| formula | space group | system | functional | remark | principal ¹⁹⁹Hg hyperfine value (smallest in size) [MHz] | principal ¹⁹⁹Hg hyperfine value (middle in size) [MHz] | principal ¹⁹⁹Hg hyperfine value (largest in size) [MHz] |
|---|---|---|---|---|---|---|---|
| beta-Ga2O3 | C2/m, No. 12 | Hg on the Ga site, charge 0, spin 1/2, on the Ga site with 6 O at a mean 2.00 Å, about C1 symmetry, nucleus: Hg with 6 O at 2.10 to 2.40 Å, part of the defect and with the most spin | HSE06 | the isotropic part lacks core polarization | -1784 | -1848 | -2283 |